Within LAK, AgB (space group P63/mmc) is found to have an average DOS within approximately ±0.4 eV of the Fermi level of 0.190 states/eV per atom.
A neutral carbon vacancy defect (VC) (next to 4 Si) in SnSi9C2 (space group Cm) (36-atom cell) was studied in PBEsol, where its average DOS within approximately ±0.4 eV of the Fermi level equals 0.164 states/eV per atom.
covellite CuS (space group P63/mmc) was studied in LAK, where its average DOS within approximately ±0.4 eV of the Fermi level equals 0.298 states/eV per atom.
Within LDA, mercury replacing aluminum (HgAl) (site 5 of 5) in GaAl5N3As3 (space group P3m1) (5% Hg) is found to have an average DOS within approximately ±0.4 eV of the Fermi level of 0.094 states/eV per atom.
HfTiNb4Mn2P4 (space group Pm) was studied in PBEsol, where its average DOS within approximately ±0.4 eV of the Fermi level equals 0.607 states/eV per atom, its degree of spin polarisation around E_F equals 0.16 %, its highest spin magnetic moment among all atomic sites equals 1.853 μB and its energy relative to the composition-weighted average of HfNb2MnP2 and TiNb2MnP2 in their Pmn21 forms equals 2.253 meV atom⁻¹.
NiIn3 (space group C2/m) was studied in vdW-DF-cx, where its average DOS within approximately ±0.4 eV of the Fermi level equals 0.455 states/eV per atom.
A neutral hafnium vacancy defect (VHf) in Co2HfSi2 (space group I4/mmm) (25-atom cell) was studied in PBEsol, where its average DOS within approximately ±0.4 eV of the Fermi level equals 0.528 states/eV per atom.
Within PBE+D3(BJ), a neutral selenium-on-tantalum antisite (SeTa) in TaMoS2Se2 (space group P-6m2) (24-atom cell) (remark: doubtful) is found to have an average DOS within approximately ±0.4 eV of the Fermi level of 0.233 states/eV per atom.
Ti2HfCN2 (space group P-3m1) was studied in optB88-vdW, where its average DOS within approximately ±0.4 eV of the Fermi level equals 0.317 states/eV per atom.
C substituting for N in rock-salt TiN (space group Fm-3m) (1 in 16) was studied in PBEsol, where its average DOS within approximately ±0.4 eV of the Fermi level equals 0.401 states/eV per atom.
Carbon replacing nitrogen (CN) (next to 2 Ta and 4 W) in TaWN2 (space group Pmm2) (16.7% C) was studied in optB86b-vdW, where its average DOS within approximately ±0.4 eV of the Fermi level equals 0.309 states/eV per atom.
A neutral germanium vacancy defect (VGe) in Si4C3Ge (space group P-43m) (64-atom cell) was studied in PBE (remark: doubtful), where its average DOS within approximately ±0.4 eV of the Fermi level equals 0.054 states/eV per atom.